bare Ru(0001) slab, reaction [C4H7O]* + Hf(MeCp)2Me(OMe) → Me* + [C4H7O]Hf(MeCp)2(OMe)* (Hf(MeCp)2Me(OMe) = methoxo(methyl)bis(methylcyclopentadienyl)hafnium) at a full inhibitor layer of butanal (bound by butanal → C4H7O* + ½ H2; 3.8 per nm²), supercell area 1.57 nm², p_gas = 10 Pa | transition-state theory on optB88-vdW//r2SCAN+rVV10 (remark: not checked against measurements; an unconfirmed saddle; with estimated vibrations) | Arrhenius activation energy Ea with the adsorbed state as initial state, T = 250 °C: 1.36 eV | log10 k_fwd (k_fwd in s⁻¹, adsorbed reactant) at 250 °C: -2.7 | log10 of the forward rate per site in s⁻¹ at 250 °C, ignoring the reverse reaction: -8.6
gaseous ZrCp2Cl2, name: dichlorobis(cyclopentadienyl)zirconium | binary-encounter-Bethe (BEB) theory on Hartree-Fock orbitals with an ωB97M-V threshold (remark: not checked against measurements; Hartree-Fock's electronic state may differ from DFT's) | total electron ionization (EI) cross-section maximum: 30.7 Å² | peak position of the electron-impact ionization cross section: 74 eV
TiSi (space group Pnma), Si on Ti's site | r2SCAN | relaxation volume V_rel calculated with a supercell of 96 lattice sites: 2.3 Å^3 | net atomic charge of antisite Si from Bader analysis: -0.11 e
noncentrosymmetric orthorhombic Pca2₁ polymorph of Hf0.5Zr0.5O2, (111) layer strained biaxially by -2%, random alloy modelled by a single Hf16Zr16O64 SQS, no domain walls, long axis as 1 and polarization direction as 3, fluorite taken as the nonpolar reference | r2SCAN+rVV10 (remark: not checked against measurements) | elastic constant C11: 445 GPa | elastic constant C22: 420 GPa | elastic constant C33: 392 GPa | elastic constant C23: 140 GPa | elastic constant C13: 139 GPa | elastic constant C12: 185 GPa
a single Ru adatom on one layer of pseudomorphic Pd on Cu(100) | PBEsol (remark: the same calculation in r2SCAN+rVV10 missed its lab check on metal adatoms; the adatom is metastable, as it's lower once it enters or rearranges the surface; the adatom is partly embedded, or the surface buckles under it; the added element's arrangement is assumed) | ΔE_ads from the free atom (negative = exothermic): -4.864 eV
SiH3F* → SiH3* + F* on Co/Si-terminated CoSi(100) | rev-vdW-DF2 (remark: this method missed its lab check; the saddle has no imaginary mode on a rigid slab; it probably has a faster way to split) | activation barrier relative to the adsorbed reactant: 0.29 eV | ETS − E(gas-phase reactant): -0.88 eV
first intermediate in the aqueous cleavage of the Si-N bond of Si(NH2)2-NH in the ring Si(NH2)2NH(SiH2NH) (a cluster model of silicon nitride) by H3PO4, 3 further explicit waters, etchant at 1 mol/L, associative path; at this point: adduct | ωB97M-V/SMD//B3LYP-D4 | Si(central)–N(leaving) Wiberg index: 0.59 | IAO-derived charge of the silicon center: 1.72 e | q_IAO(leaving N): -1.16 e | new-bond Si–O Wiberg index: 0.58
amorphous 4:1:1 indium-gallium-zinc oxide, O atom (neighbours Ga at 1.80 Å (which has 4 O), In at 2.13 Å (6 O), In at 2.14 Å (6 O)), non-defective cell, melt-quench realization 4 | r2SCAN (remark: not checked against measurements; a learned potential made the glass) | O 1s BE shift (initial state only) vs. mean O BE of the defect-free film: -0.04 eV
regular Si-Si bond near the interface of SiO2 on Si(001) under 1.5% biaxial compression, 1.5 Å inside Si, measured from interface 1, 1 O + 3 Si bonded | TASK (remark: one site in one model; one charge is only metastable; a lower state of another sort isn't counted; the same calculation in HSE06 missed its lab check) | E(+2/0) − EV, with EV of Si: -1.01 eV
Al vacancy on Al-terminated θ-CuAl2(211), ideal surface with the energetically preferred termination | r2SCAN (remark: this method missed its lab check on pure metals' adatoms; this ideal face wouldn't be stable in equilibrium) | activation energy for migration along [-111]: 0.43 eV | activation energy Q for [-111] diffusion, formation plus migration, at exact stoichiometry and 300 °C: 0.81 eV | activation energy for migration across [-111]: 0.61 eV | total activation energy of diffusion (E_form + E_mig), direction perpendicular to [-111], stoichiometric crystal at 300 °C: 0.99 eV
methyl-terminated OSG (SiCOH) with Me/Si ≈ 0.33 (Si30C10O55H30 cell), reaction Si-O + NH3 → Si-NH2 + H-O of one molecule with one Si-O bond, at one 1.63 Å bond picked for a low product, with the attacked Si bonded to 3 O and 1 C, and the leaving O to 2 Si at an angle of 151° to the bond, before the molecule comes | r2SCAN+rVV10 (remark: the glass is a bond-switching model) | QTAIM charge of the attacked Si center: 3.15 e | q_Bader(leaving O): -1.65 e
NiAl (space group Pm-3m), Au migration by the vacancy mechanism, on Ni's site, paired with a vacancy of Ni | r2SCAN | gold Bader net charge in the minimum-energy state: -2.70 e | local magnetic moment on Au in the most stable configuration: 0.0 μB | relaxation volume in the lowest-energy state: 6.1 Å^3 | shortest Au-Al distance in the lowest-energy state: 2.57 Å | shortest Au-Ni distance in the lowest-energy state: 2.85 Å
gaseous In(OiPr)3, name: triisopropoxoindium | binary-encounter-Bethe (BEB) theory on Hartree-Fock orbitals with an ωB97M-V threshold (remark: not checked against measurements) | total ionization cross section at an incident electron energy of 70 eV: 32.1 Å² | total ionization cross section at an incident electron energy of 100 eV: 31.9 Å² | total ionization cross section at an incident electron energy of 200 eV: 26.2 Å² | total ionization cross section at an incident electron energy of 500 eV: 15.8 Å² | total ionization cross section at an incident electron energy of 1000 eV: 9.69 Å²
vacancy left by removing one Si atom from the Si/Ta-terminated (110) surface of CuAl2-type Ta2Si, ideal surface with the energetically preferred termination | RPBE (remark: not checked against measurements; its lowest form is Ta vacancy plus Ta on Si's site; this ideal face wouldn't be stable in equilibrium) | E_f^eff at 300 °C (relative to stoichiometric bulk): 1.33 eV
low-k organosilicate glass (SiCOH) with a 1:1 CH3:Si ratio (Si22C22O33H66 supercell), one CH4 molecule, guest in the most stable position of one cell, its centre 2.64 Å from the nearest atom of the empty glass, nearest guest–host pair H–H at 2.31 Å | r2SCAN+rVV10 (remark: not checked against measurements; the glass is a bond-switching model) | E_sol (vs. free gas, < 0 if bound): -0.28 eV | ZPE correction to E_sol: 0.06 eV
oxygen vacancy near the a-Al2O3/a-InGaZnO4 interface, 1.2 Å into the amorphous Al2O3 from interface 1, total charge +2, reaction: H in the O vacancy + H on a nearby anion → the vacancy + H2 | HISS + transition-state theory with a kT/h prefactor (remark: one path at one site in one model; may include a change elsewhere in the stack; not checked against measurements) | log10 of the ZPE-corrected forward rate constant in s⁻¹ at 125 °C: -2.0 | log10 of the ZPE-corrected forward rate constant in s⁻¹ at 400 °C: 4.3 | log10(k_reverse [s⁻¹]) at 125 °C, incl. ZPE: 11.0 | log10(k_reverse [s⁻¹]) at 400 °C, incl. ZPE: 12.0